When Cu3NbSe3Te (space group R3m) is calculated with PET-OMAD-S+D3(BJ) (machine-learned potential), the bulk modulus is 44 GPa.
When In4N2AsSb (space group Pmm2) is calculated with DFT (PBEsol), the bulk modulus is 76 GPa.
We ran DFT (PBEsol) on MgCu2SiTe4 (space group I-42m) and found that its bulk modulus is 54 GPa.
We ran PET-OMAD-S+D3(BJ) (machine-learned potential) on Ag2ZnGeS4 (space group Pc) and found that its bulk modulus is 73 GPa.